DFT results

We ran r2SCAN meta-GGA on monoclinic Ca<sub>2</sub>Au<sub>2</sub>InAl<sub>3</sub> [Cm] and found that its 3p orbital population per Al atom (occupied states) is 2.6 and its occupied Al 3p band center relative to the Fermi level is -2.96 eV.
When cubic Ca<sub>4</sub>Ir<sub>7</sub>As<sub>6</sub> [Im-3m] is calculated with r2SCAN meta-GGA, the 5d orbital population per Ir atom (occupied states) is 8.1, the occupied Ir 5d band center relative to the Fermi level is -3.03 eV, the 4s orbital population per As atom (occupied states) is 1.7, the occupied As 4s band center relative to the Fermi level is -12.22 eV, the 4p orbital population per As atom (occupied states) is 3.7 and the occupied As 4p band center relative to the Fermi level is -4.62 eV.